First-principles data

Crystal	Space group	Case	Functional	Result
Fe3Ge	No. 221	-	DFT-PBEsol	ΔEf -0.13 eV per atom
LiCrRu2	No. 225	biaxially strained by +1% in the (001) plane	PET-MAD-S 1.6 (machine-learned potential)	lowest optical phonon frequency at Γ (imaginary shown as negative) 143.7 cm⁻¹